compound; case; method; remark; result
the gas-phase oxidative addition Mo(CH2CHCHCH2)2 + SiH2Cl2 → Mo(CH2CHCHCH2)2(SiH2Cl)Cl; -; transition-state theory with Eckart tunneling on ωB97M-V//ωB97X-D3(BJ); "this method missed its lab check on rates; in ωB97M-V at 300 °C it's limited by collisions, so only an upper bound; needs a change of spin, so may be far slower; another path, which needs no crossing of spins, may set the rate; overstated, as the saddle lies below the reactants; may be far slower at low pressure"; "log₁₀ k∞ at 100 °C (singlet PES, k∞ in cm³ molec⁻¹ s⁻¹) -9.6; log₁₀ k∞ at 200 °C (singlet PES, k∞ in cm³ molec⁻¹ s⁻¹) -9.5; log₁₀ k∞ at 300 °C (singlet PES, k∞ in cm³ molec⁻¹ s⁻¹) -9.5; log₁₀ k∞ at 400 °C (singlet PES, k∞ in cm³ molec⁻¹ s⁻¹) -9.8"
amorphous 2:1:3 indium-gallium-zinc oxide; Zn atom (bonded to 4 O at 1.97 to 2.07 Å), non-defective cell, melt-quench realization 7; r²SCAN; "such values missed their lab check; a learned potential made the glass"; "⁶⁷Zn quadrupole coupling C_Q (eQV_zz/h) -17.2 MHz; EFG tensor asymmetry 0.82"
wurtzite GaN with Ca on 16.7% of the cation sites and Zr on 16.7% of the cation sites; (0001) film at +2% biaxial strain, one quasi-random Ga32Ca8Zr8N48 cell; r²SCAN; not checked against measurements; "unit-cell edge length a 3.430 angstrom; cell length c 5.199 angstrom"
amorphous SnO2 network; reaction Sn-O + H2O → Sn-OH + H-O of one molecule with one Sn-O bond, representative scissile bond of 2.05 Å, attacked Sn center 6-fold coordinated by O, departing O 3-fold by Sn, angled 102° and 130° from that bond; PBE0-D3(BJ) on r²SCAN+rVV10 geometries; "not checked against measurements; a learned potential made the glass; other bonds change too; the search is unsure in glasses with a metal; includes a lasting rearrangement of the glass"; energy of the unreacted molecule adjacent to the bond vs. the isolated molecule and guest-free glass 1.19 eV
amorphous In-Zn oxide (In:Zn = 1:2); "O atom (bonded to 1 In and 3 Zn; 3.25 Å from the defect) at an O vacancy (charge 0; the missing O was bonded to 2 In and 2 Zn; nearest metals In at 1.5 Å, Zn at 1.9 Å, Zn at 2.4 Å, In at 2.5 Å and Zn at 2.9 Å)"; r²SCAN; "not checked against measurements; a learned potential made the glass; includes a lasting rearrangement of the glass; with the core hole its sign may differ"; "initial-state O 1s core-level shift (CLS) from the mean O binding energy in the defect-free film 0.35 eV; initial-state O 1s core-level shift (CLS) from the same atom's binding energy in the pristine structure 0.07 eV"
θ-TaN(0001), with a full layer of NH in the places of the next N; "Mo atom (in ClMoO2; bonded to 2 O and Cl, and to N of the surface) of the adsorbed product of the step N-H* + MoO2Cl2 → N-MoO2Cl* + HCl, coverage 1.12 per nm²"; r²SCAN ΔSCF on r²SCAN+rVV10 geometries; "its lab check passed, but had no case like this; an idealized termination; the program warned about the relaxation's electronic state; the slab is probably too thin, so it may be 0.4 eV off; its calibration, in a metal, may not carry over; the product may have lower forms; less sure for a transition metal in a compound"; Mo 3d5/2 binding energy (referenced to the Fermi level, calibrated to one measured line) 230.32 eV
Si(100)-(2×1), with one H on each dimer atom, after adding 5.1 HCl per nm²; one impact of a neutral 25 eV Ar atom, impinging along the normal, aimed 0.1 Å from the highest Si, with the line 1.65 Å from an Cl atom 1.1 Å over the top and 0.10 Å from an Si atom in the top level, surface at 0 K, depths below the host's highest atom (above it negative); r²SCAN molecular dynamics; one trajectory, not a mean; "projectile kinetic energy at 45.7 fs 1.03 eV; projectile kinetic energy at 69.9 fs 1.74 eV; projectile kinetic energy at 92.1 fs 1.84 eV"
Hf0.5Zr0.5O2 + 3.12 at.% Ba + 3.12 at.% W (cation basis), orthorhombic Pbca, antipolar; σ = 0, single SQS configuration, Hf15Zr15BaWO64; HSE06 on r²SCAN+rVV10 geometries; not checked against measurements; energy difference from the polar Pca2_1 phase, E − E(Pca2_1) -10.3 meV per formula unit